Compound	Symmetry	Theory	Result
rhombohedral Ba₂BiTaO₆	-	r2SCAN meta-GGA	barium 5p occupation number per atom 5.9; Ba 5p-band center vs. VBM (occupied states) -11.93 eV; bismuth 6s occupation number per atom 1.8; Bi 6s-band center vs. VBM (occupied states) -8.43 eV; bismuth 6p occupation number per atom 1.3; Bi 6p-band center vs. VBM (occupied states) -4.79 eV
Ba1 Cu1 Pt2 Zn4	R-3m, No. 166	r2SCAN meta-GGA	zinc 3d occupation number per atom 10; DOS-weighted average of E − EF over occupied Zn 3d states -7.47 eV
Au1 In4 Sr1	Cmcm, No. 63	r2SCAN meta-GGA	gold 5d occupation number per atom 9.6; DOS-weighted average of E − EF over occupied Au 5d states -5.34 eV; indium 5s occupation number per atom 1.3; DOS-weighted average of E − EF over occupied In 5s states -5.40 eV; indium 5p occupation number per atom 2.2; DOS-weighted average of E − EF over occupied In 5p states -3.10 eV
Gd2Co3Ge5	C2/c	r2SCAN meta-GGA	gadolinium 5d occupation number per atom 2.3; DOS-weighted average of E − EF over occupied Gd 5d states -3.12 eV; gadolinium 4f occupation number per atom 7.1; DOS-weighted average of E − EF over occupied Gd 4f states -5.21 eV; cobalt 3d occupation number per atom 8.0; DOS-weighted average of E − EF over occupied Co 3d states -1.84 eV
Cr2 O6 Si1	Pnnm, No. 58	r²SCAN+U	chromium 3d occupation number per atom 3.9; DOS-weighted average of E − EF over occupied Cr 3d states -3.32 eV; silicon 3p occupation number per atom 0.8; DOS-weighted average of E − EF over occupied Si 3p states -6.00 eV; oxygen 2p occupation number per atom 4.9; DOS-weighted average of E − EF over occupied O 2p states -3.96 eV
Al2 Ni1 Ti6	P-62m, No. 189	r2SCAN meta-GGA	titanium 3d occupation number per atom 2.9; DOS-weighted average of E − EF over occupied Ti 3d states -1.28 eV; nickel 3d occupation number per atom 8.7; DOS-weighted average of E − EF over occupied Ni 3d states -2.89 eV; aluminum 3p occupation number per atom 2.6; DOS-weighted average of E − EF over occupied Al 3p states -2.26 eV
ordered K₂Mg₀.₅Zn₀.₅Sn	C2/m, No. 12	r2SCAN meta-GGA	tin 5p occupation number per atom 4.1; Sn 5p-band center vs. VBM (occupied states) -1.05 eV
Bi2 In1 Mg9	P4/mmm, No. 123	r2SCAN meta-GGA	indium 5s occupation number per atom 1.7; DOS-weighted average of E − EF over occupied In 5s states -5.69 eV; indium 5p occupation number per atom 3.7; DOS-weighted average of E − EF over occupied In 5p states -2.44 eV; bismuth 6s occupation number per atom 1.9; DOS-weighted average of E − EF over occupied Bi 6s states -11.54 eV
Ir1 La1 P2 Ru1	I-4m2, No. 119	r2SCAN meta-GGA	iridium 5d occupation number per atom 7.8; DOS-weighted average of E − EF over occupied Ir 5d states -4.06 eV; phosphorus 3p occupation number per atom 3.4; DOS-weighted average of E − EF over occupied P 3p states -5.06 eV
Ba1 Bi1 La1 O6 Sr1	Pc, No. 7	r2SCAN meta-GGA	barium 5p occupation number per atom 5.9; Ba 5p-band center vs. VBM (occupied states) -10.26 eV; lanthanum 5d occupation number per atom 1.2; La 5d-band center vs. VBM (occupied states) -1.72 eV; lanthanum 4f occupation number per atom 0.2; La 4f-band center vs. VBM (occupied states) -1.01 eV
In2 Sn1 Te2	C2/m, No. 12	r²SCAN+rVV10	indium 5s occupation number per atom 1.6; DOS-weighted average of E − EF over occupied In 5s states -4.43 eV; indium 5p occupation number per atom 1.4; tin 5s occupation number per atom 1.8; DOS-weighted average of E − EF over occupied Sn 5s states -6.61 eV; tin 5p occupation number per atom 2.0
YInO3	Pnma	r2SCAN meta-GGA	yttrium 4d occupation number per atom 1.2; Y 4d-band center vs. VBM (occupied states) -2.39 eV; indium 5s occupation number per atom 0.5; In 5s-band center vs. VBM (occupied states) -4.83 eV; indium 5p occupation number per atom 0.7; In 5p-band center vs. VBM (occupied states) -2.88 eV
C₂H₆N₄S	C2/c, No. 15	r²SCAN+rVV10	carbon 2p occupation number per atom 2.0; C 2p-band center vs. VBM (occupied states) -6.49 eV; hydrogen 1s occupation number per atom 0.5; H 1s-band center vs. VBM (occupied states) -7.96 eV; nitrogen 2p occupation number per atom 4.0; N 2p-band center vs. VBM (occupied states) -5.25 eV
As2 Nb1 Ti1	P-3m1, No. 164	r2SCAN meta-GGA	titanium 3d occupation number per atom 2.9; DOS-weighted average of E − EF over occupied Ti 3d states -2.22 eV; niobium 4d occupation number per atom 4.3; DOS-weighted average of E − EF over occupied Nb 4d states -2.82 eV; arsenic 4s occupation number per atom 1.5; DOS-weighted average of E − EF over occupied As 4s states -11.68 eV
Ac2 Ba1 N4 Ti1	Cmcm, No. 63	r2SCAN meta-GGA	barium 5p occupation number per atom 5.9; Ba 5p-band center vs. VBM (occupied states) -12.93 eV; actinium 6d occupation number per atom 1.5; Ac 6d-band center vs. VBM (occupied states) -1.92 eV; actinium 5f occupation number per atom 0.4; Ac 5f-band center vs. VBM (occupied states) -1.93 eV
Cs2 F6 Rb1 Y1	Fm-3m, No. 225	r2SCAN meta-GGA	fluorine 2p occupation number per atom 5.7; F 2p-band center vs. VBM (occupied states) -0.52 eV
C6H8ClN3O2	P21/c	r²SCAN+rVV10	carbon 2p occupation number per atom 2.7; C 2p-band center vs. VBM (occupied states) -5.16 eV; hydrogen 1s occupation number per atom 0.7; H 1s-band center vs. VBM (occupied states) -5.47 eV; oxygen 2p occupation number per atom 4.4; O 2p-band center vs. VBM (occupied states) -3.31 eV
Cr1 Pd12 Zn3	P4/mmm, No. 123	r2SCAN meta-GGA	chromium 3d occupation number per atom 4.8; DOS-weighted average of E − EF over occupied Cr 3d states -1.84 eV; palladium 4d occupation number per atom 9.4; DOS-weighted average of E − EF over occupied Pd 4d states -2.67 eV; zinc 3d occupation number per atom 10; DOS-weighted average of E − EF over occupied Zn 3d states -6.98 eV
delafossite TlYbSe₂	-	r²SCAN+rVV10	selenium 4p occupation number per atom 4.5; DOS-weighted average of E − EF over occupied Se 4p states -1.92 eV
Ge1 O5 Sb1 Y1	Pbca, No. 61	r2SCAN meta-GGA	antimony 5s occupation number per atom 1.6; Sb 5s-band center vs. VBM (occupied states) -5.91 eV; antimony 5p occupation number per atom 1.5; Sb 5p-band center vs. VBM (occupied states) -3.66 eV; oxygen 2p occupation number per atom 5.0; O 2p-band center vs. VBM (occupied states) -3.01 eV
Bi1 Cs1 S1 Se1	R3m, No. 160	r²SCAN+rVV10	cesium 5p occupation number per atom 6.0; Cs 5p-band center vs. VBM (occupied states) -8.24 eV; bismuth 6s occupation number per atom 2.0; Bi 6s-band center vs. VBM (occupied states) -9.59 eV; bismuth 6p occupation number per atom 2.2; selenium 4p occupation number per atom 4.8
Ba2 La2 Mg1 O12 Ti3	R-3m, No. 166	r2SCAN meta-GGA	titanium 3d occupation number per atom 2.0; Ti 3d-band center vs. VBM (occupied states) -3.08 eV; oxygen 2p occupation number per atom 5.0; O 2p-band center vs. VBM (occupied states) -2.01 eV
Ce1 Pt5 Sb1	P-1, No. 2	r2SCAN meta-GGA	cerium 5d occupation number per atom 2.1; DOS-weighted average of E − EF over occupied Ce 5d states -3.45 eV; cerium 4f occupation number per atom 1.2; DOS-weighted average of E − EF over occupied Ce 4f states -0.57 eV; platinum 5d occupation number per atom 9.0; DOS-weighted average of E − EF over occupied Pt 5d states -3.39 eV
Ga1 Na2 Pt3	R-3m, No. 166	r2SCAN meta-GGA	platinum 5d occupation number per atom 9.1; DOS-weighted average of E − EF over occupied Pt 5d states -2.86 eV; gallium 4s occupation number per atom 1.3; DOS-weighted average of E − EF over occupied Ga 4s states -6.93 eV; gallium 4p occupation number per atom 2.3; DOS-weighted average of E − EF over occupied Ga 4p states -3.60 eV